With OFR2, we obtain for Rh2PdAl (space group I4/mmm, No. 139) a calculated energy gap of 0.0 eV.
With HSE12, we obtain for RbNa4CuO2Se (space group P4/mmm) (on the lattice of KNa4CuO2Se) a calculated energy gap of 3.1 eV.
With mBJ, we obtain for TiSiC2 (space group P-4m2, No. 115) (P = 6 GPa) a calculated energy gap of 1.1 eV.
With GGA-PBEsol, we obtain for CaAuC2 (space group Amm2) a calculated energy gap of 0.0 eV.
Calculations on BrCl (space group Cmcm, No. 63) with DFT-LDA yield a calculated energy gap of 1.6 eV.
With HSE06+D3(BJ), we obtain for ThOHI (space group R-3m, No. 166) a calculated energy gap of 3.8 eV.
With r2SCAN meta-GGA, we obtain for TiIrRhGa (space group F-43m, No. 216) a calculated energy gap of 0.0 eV.
With TM, we obtain for Ag3Te (space group Pm-3m) a calculated energy gap of 0.0 eV.
Calculations on SrBi2O4 (space group C2/m) (+2% uniaxial strain along [001]) with HSE06+D3(BJ) yield a calculated energy gap of 3.8 eV.
With HSE12s, we obtain for Zr4RuRh (space group P4/mmm) a calculated energy gap of 0.0 eV.
With HSE06+D3(BJ), we obtain for SnS2 (space group R-3m) (+1.6% biaxial strain in the (0001) plane) a calculated energy gap of 2.0 eV. Measurements on unstrained SnS2 (CdI2 type, P-3m1) find a band gap of 2.22 eV (single crystal, 300 K, indirect, allowed transitions, optical absorption).
Calculations on AlBP2 (space group R3m, No. 160) (+2% uniaxial deformation along [0001]) with HLE17 yield a calculated energy gap of 1.5 eV.
Calculations on CsCuClBr (space group Cmcm, No. 63) with DD-RSH-CAM yield a calculated energy gap of 5.5 eV.
With GGA-PBEsol, we obtain for Sr2Bi2O7 (space group Imma) (+0.5% biaxial strain in the (010) plane) a calculated energy gap of 0.3 eV.
Calculations on MgLa2ZrO6 (space group C2/m, No. 12) with HSE06 hybrid DFT yield a calculated energy gap of 5.8 eV.
Calculations on Mn2Ge (space group P6_3/mmc, No. 194) (-0.5% (0001) biaxial strain) with r2SCAN meta-GGA yield a calculated energy gap of 0.0 eV.